Within r²SCAN, Ra₄Sn in P4/nbm is found to have a Js of 0.00 T. NiVO₃ in R3c was studied in r²SCAN (remark: the magnetic order is undecided), where its Js equals 0.00 T.